Computed values

With transition-state theory on HSE06-D3(BJ)//r²SCAN+rVV10, we obtain for the etch step (*O)2SiF2 + CHF3(g) → (*O)SiF3 + *OCHF2 (CHF3 breaking the Si-O back bond; once the site has reacted with 1 HF) on amorphous SiO2 with a surface OH concentration of 4.1 × 10¹⁴ cm⁻² (at the Si that starts bonded to F at 1.57, F at 1.58, O at 1.60 and O at 1.61 Å, whose 1.61 Å bond breaks, 1.45 nm² cell) (remark: r2SCAN+rVV10 missed its lab check on barriers; one patch of a glass that a learned potential made; one site of one small amorphous model; the saddle may be that of another motion; the surface is metastable, as it has a lower form) a log10 of the rate of passage through the TS in s⁻¹ per free site from the gas-phase reactant at 1 Torr and 25 °C of -37.4, a log10 of the rate of passage through the TS in s⁻¹ per free site from the gas-phase reactant at 1 Torr and 250 °C of -20.8, a log10 of the rate of passage through the TS in s⁻¹ per free site from the gas-phase reactant at 1 Torr and 600 °C of -11.7, a log10 of the rate constant in s⁻¹ for passage from the adsorbed state through the TS at 25 °C of -31.8, a log10 of the rate constant in s⁻¹ for passage from the adsorbed state through the TS at 250 °C of -13.2 and a log10 of the rate constant in s⁻¹ for passage from the adsorbed state through the TS at 600 °C of -3.3.

Calculations on the reaction SnCl4(g) + H* → SnCl3* + HCl(g) (exchange with a surface group; the two bonds swap partners) at a surface Si atom on Si(110) surface with H termination (1.25 nm² cell) with transition-state theory on r²SCAN+rVV10 (remark: not checked against measurements) yield a log rate (base 10, s⁻¹ per free site) with the gas at 1 Torr as the initial state, at 400 °C of -9.2, a log rate (base 10, s⁻¹ per free site) with the gas at 1 Torr as the initial state, at 600 °C of -6.5, a log rate (base 10, s⁻¹ per free site) with the gas at 1 Torr as the initial state, at 800 °C of -4.8, a log rate (base 10, s⁻¹ per free site) with the gas at 1 Torr as the initial state, at 1000 °C of -3.6, a common logarithm of the rate constant in s⁻¹ for the adsorbed reactant to cross the barrier at 400 °C of 0.0 and a common logarithm of the rate constant in s⁻¹ for the adsorbed reactant to cross the barrier at 600 °C of 3.0.